Calculations on orthorhombic Li₂NiSiO₄ (space group #42) with PET-OMat-S (machine-learned potential) (remark: doubtful) yield a shear modulus (Hill average) of 48.08 GPa, a Young's modulus (Hill average) of 124.0 GPa, a highest zone-centre vibration of the computed cell of 893.3 cm⁻¹, a Poisson's ratio (Hill average) of 0.289, a longitudinal speed of sound in a polycrystal of 7.014 km/s and a transverse speed of sound in a polycrystal of 3.818 km/s. Calculations on tetragonal ordered Hf₀.₇₅Zr₀.₂₅O₂ (space group #121) with GGA-PBEsol yield a volume of 10.9 Å³/atom. With DFT-LDA, we obtain for trigonal Sn₆Si₅C (space group #156) a volume of 24.7 Å³/atom. Calculations on tetragonal NaLi₂CuTiSe₄ (space group #111) with PET-OMat-S (machine-learned potential) yield a formation energy of -1.04 eV/atom.